Compound, Symmetry, System, Theory, Remark, Result
monoclinic Y₂W₃O₁₂, C2/c, -, r²SCAN0, -, V/N 16 Å^3/atom
MgIn2O4, P4122, "wavelength: 266, thickness: 1200, diameter: 40, bias: 3, gap: HSE06, bands: semilocal", "HSE06, with r²SCAN's spin-orbit correction", -, calculated band gap energy Eg of the photodiode material 3.05 eV
BaCu2O4, Cmmm, -, r²SCAN+rVV10 with independent particles and HSE06's gap, -, νd 12.8; spread of the absorption onset energy E_onset between polarisations 0.17 eV; high-frequency dielectric constant ε∞ in the independent-particle approximation 4.36; maximum theoretical power conversion efficiency (PCE) of a solar absorber layer 500 nm thick 2.8 %; absorption coefficient at 589 nm 0.00 per μm
tetragonal CoNiBe₂, P4/mmm, -, r²SCAN, -, heat of formation -0.3 eV/atom
rhombohedral Sr₂Pb₆NiSi₆O₂₁, R3̄c, temperature: 300, "Boltzmann equation in PET-OMat, on a structure that the potential relaxed and DFT didn't", -, "phonon ⟨Γ/ω⟩ at 300 K (MLIP, BTE) 8.60 %"
tetragonal Ca₈Mg₂NiPt, P4̄m2, -, r²SCAN, -, energy width of the hyperbolic regime 0.00 eV; CIELAB chroma C*ab 7; CIE L* 87; colour coordinate a* -2; color coordinate b* 7; minimum plasma energy over polarizations 2.30 eV
monoclinic KHgAuSnTe₄, C2, -, HSE06, -, calculated smallest valence-to-conduction band separation at the same k-point 1.45 eV
MgCuSn, F-43m, -, r²SCAN, -, calculated energy gap 0.0 eV
rhombohedral YNiH₆, R3̄m, -, r²SCAN, -, magnetic moment 0.0 μB per atom
tetragonal MgTiN₂, I4̄2d, temperature: 300, HSE06, -, "lattice thermal conductivity (LTC) along the highest-LTC direction, HSE06-BTE, 300 K 64.32 W/m-K; mean lattice contribution to the thermal conductivity at 300 K with all elements monoisotopic (Boltzmann equation, HSE06) 63.42 W/m-K; relative contribution of four-phonon processes to the scattering of heat-carrying modes at 300 K, from the Boltzmann transport equation with HSE06 2.5 %; phonon mean free path at which the normalized cumulative κL reaches 0.5 (BTE with HSE06, T = 300 K) 83.4 nm; 300 K lattice thermal conductivity (LTC) along a from the Peierls–Boltzmann equation using HSE06 56.02 W/m-K; BTE-calculated LTC along the b axis at 300 K using HSE06 56.02 W/m-K"
Mg3CdSb4, P21, -, r²SCAN+rVV10, -, G 20 GPa; tensile modulus 53 GPa
orthorhombic HgGa₂GeP₄, Pmn2₁, -, HSE06, -, calculated smallest valence-to-conduction band separation at the same k-point 1.81 eV; calculated band-gap energy (incl. SOC) 1.77 eV; crystallographic density Dx 5.23 g/cm3; formation energy with respect to competing phases 11 meV/atom
tetragonal RbMn₈As₄Te₂, I4/mmm, -, r²SCAN, -, magnetic moment 0.0 μB per atom
hexagonal W₂OsN, P6₃/mmc, -, r²SCAN, -, magnetic moment 0.0 μB per atom
cubic Li₂LuYFe₂H₁₂, F4̄3m, temperature: 300, r²SCAN, -, phonon thermal conductivity along the c axis at 300 K from r2SCAN Boltzmann transport calculations 3.19 W/m-K
rhombohedral CdInPSe, R3m, -, r²SCAN, -, V/N 27 Å^3/atom
orthorhombic CsIn₂SbAs, Pmmn, temperature: 300, "PET-MAD, anharmonic (SCPH), static frequency at 300 K, on a structure that the potential relaxed and DFT didn't", -, static frequency of the lowest-lying zone-centre optic mode at 300 K by SCPH with a machine-learning interatomic potential 15 1/cm
RbKHgGe, Ama2, -, HSE06, -, calculated smallest valence-to-conduction band separation at the same k-point 0.68 eV
B19 MoIr, Pmma, spin polarisation off, r²SCAN, -, crystallographic density Dx 16.24 g/cm3; E_coh per atom 6.70 eV/atom; DOS at EF 0.649 per eV per atom
rhombohedral LiTi₄Ru₆SnSb₃, R3m, spin polarisation off, r²SCAN+rVV10, -, heat of formation -0.6 eV/atom
CsNaY3(O2)F9, P-6m2, (11-20) surface, r²SCAN+rVV10, -, surface energy σ 0.8 J m-2
tetragonal Mo₃Bi₂, I4/mmm, -, r²SCAN, -, K0 55 GPa
Nd(OH)2F, P21/m, (001) surface, r²SCAN+rVV10, -, surface energy σ 0.6 J m-2
orthorhombic PtHfO₄, Pmn2₁, -, r²SCAN, -, "lattice contribution to the thermal conductivity along a at 300 K (Boltzmann transport, r2SCAN functional) 39.30 W/m-K; lattice thermal conductivity along the b axis at 300 K (BTE, r2SCAN) 18.88 W/m-K; phonon thermal conductivity along the c axis at 300 K from r2SCAN Boltzmann transport calculations 21.14 W/m-K; phonon MFP at 50% of cumulative κL at 300 K from the Boltzmann transport equation with r2SCAN 88.5 nm; directionally averaged lattice thermal conductivity κl at 300 K for a monoisotopic composition (Peierls–Boltzmann equation, r2SCAN) 26.61 W/m-K; r2SCAN BTE 4ph share of heat-carrying phonon scattering at T = 300 K 3.1 %"
orthorhombic Sc₅GaGe₂, Cmcm, -, r²SCAN, -, heat of formation -0.8 eV/atom
orthorhombic Zn₃Sn₄O₇, Cmc2₁, (310) face, r²SCAN, -, surface energy σ 0.5 J m-2
hexagonal LaNb₃O₆, P6₃22, spin polarisation off, r²SCAN, -, crystallographic density Dx 6.26 g/cm3; E_coh per atom 7.00 eV/atom
La2BiO2, I4/mmm, -, r²SCAN, -, ρ × λ 28.7 10⁻¹⁶ Ω m²; best-axis resistivity scaling figure of merit ρ0 × λ 19.1 10⁻¹⁶ Ω m²; net transport spin polarization along the majority-spin direction 0.00 %
monoclinic Pr₂FeAlN₄, P2₁/m, -, r²SCAN, 4f levels left out, calculated energy gap 0.5 eV
tetragonal Hf₄Zr₆Co₉AuSn₂Bi₈, P4̄, "temperature: 900, bands: hse06, carriers: electrons, doping: 19", phonons at Γ and the response to a field (r²SCAN), -, static relative permittivity supplied to AMSET 27.9; effective polar optical phonon energy ħω_po 31 meV
pyrite-type SnO₂, -, -, HSE06, -, magnetic moment 0.0 μB per atom
tetragonal PdPtSe₂, P4₂/m, -, r²SCAN, -, G 32 GPa; tensile modulus 87 GPa